crystal, case, method, remark, maximum adsorption-induced C–N bond length change [Å]
W(NtBu)2(NMe2)2 adsorbed on bare Ti(0001), "coverage 0.64 per nm², intact", r2SCAN+rVV10, "partly dissociated, with a bond stretched by over 18%; the slab's magnetism is unchecked; the slab's magnetism is probably much exaggerated; at best metastable, as a reacted form is lower in r2SCAN+rVV10", 0.080